## NbSi (#63), (100) surface plane, slab: large
the study of adsorption in BEEF-vdW (on RPBE's structures) results
BEEF-vdW error estimate for E_ads(N): 0.25 eV

## BaMn2As2 (#139), (100) surface plane, slab: large
the study of adsorption in BEEF-vdW (on RPBE's structures) results
BEEF-vdW error estimate for E_ads(N): 0.35 eV